First-principles data

crystal & symmetry & system & method & result & experiment \\
\hline
alpha-cristobalite SiO$_{2}$ & P4$_{1}$2$_{1}$2 & - & PBE & formation enthalpy -2.70 eV atom⁻¹ & formation enthalpy = -909.5 kJ/mol (α-cristobalite, 298 K) \\
rocksalt HfN & - & - & SevenNet-l3i5 (machine-learned potential) & polycrystalline P-wave velocity 5.517 km s⁻¹; polycrystalline shear wave velocity 2.935 km s⁻¹; Debye temperature derived from elastic moduli 430.4 K & Debye temperature = 421 K (B1, calorimetric, computed per mole of metal atoms only, low-temperature specific heat) \\
YCu4Al8 & I4/mmm & - & PBE & density of electronic states g(E) within roughly 0.4 eV on either side of the Fermi level 0.278 states/eV per atom & - \\
Ca1 Ga2 O6 Zr1 & R32 & - & PBE0@PBE & calculated VBM–CBM gap 6.10 eV & - \\
Co2 Fe2 Ni1 Pt1 & P4mm & +2.4% isotropic strain within the (001) plane & PBE & calculated VBM–CBM gap 0.00 eV & - \\
Zr$_{2}$CS MAX phase & - & +2.4% isotropic strain within the (11-20) plane & LDA & density of electronic states g(E) within roughly 0.2 eV on either side of the Fermi level 0.204 states/eV per atom & - \\
K1 Ni2 O4 Rb3 & Amm2 & - & HSE06 & largest single-site spin moment (m$_{max}$) 1.414 μB & - \\
ordered WSe$_{0.5}$Te$_{1.5}$ & P-3m1 & - & rev-vdW-DF2 & hole effective mass (harmonic mean over directions) 0.675 m₀; ΔE relative to the P3m1 ordered structure (7% unlike pairs) 1.013 meV per atom & - \\
Fe2 Mn1 Pd9 & P4/mmm & - & PBE & density of electronic states g(E) within roughly 0.4 eV on either side of the Fermi level 0.867 states/eV per atom; spin polarization near the Fermi level -32.50 %; largest single-site spin moment (m$_{max}$) 3.828 μB & - \\
Co4 Fe2 In1 Si1 & R-3m & - & PBE & average volume per atom 12.3 Å³ per atom & - \\
ordered Sb$_{2}$S$_{0.5}$Se$_{2.5}$ & - & nanosheet & PBEsol & average electron effective mass 0.12 m₀ & - \\
S1 Sn1 Te1 & P-3m1 & - & PBE+D3(BJ) & density of electronic states g(E) within roughly 0.2 eV on either side of the Fermi level 0.410 states/eV per atom & - \\